## alpha-molybdenum ditelluride, beryllium substituting for molybdenum
DD-RSH-CAM results
remark: not converged with the cell's size; a charge may not be stable
ε(+1/0) − Ev: 0.11 eV
donor ionization energy (+1/0): 1.03 eV

## hafnium oxide (HfO2) in Pca2_1, orthorhombic, interstitial cobalt
HSE06 results
remark: a lower state may be missing; less sure for a partly filled d or f shell; the host's gap may be too narrow; this method missed its lab check
ε(0/−2) − Ev: 5.28 eV
Ec − ε(0/−2): 0.81 eV
ε(−2/−3) − Ev: 5.71 eV
Ec − ε(−2/−3): 0.38 eV

## Al7BN8 in Cm, monoclinic, cerium substituting for boron, chemically ordered alloy
HSE06 results
remark: not converged with the cell's size; less sure for a partly filled d or f shell; the carriers may be the host's own; a charge may not be stable; the host's gap may be too narrow; not checked against measurements
ε(0/−2) − Ev: 4.73 eV
Ec − ε(0/−2): 0.32 eV

## MgSe4Zn3 in P-43m, cubic, barium substituting for zinc, chemically ordered alloy
r2SCAN with HSE06 band edges + a polaron self-interaction correction results
remark: may be too deep; the host's gap may be too narrow
ε(+1/0) − Ev: 0.25 eV
donor ionization energy (+1/0): 2.39 eV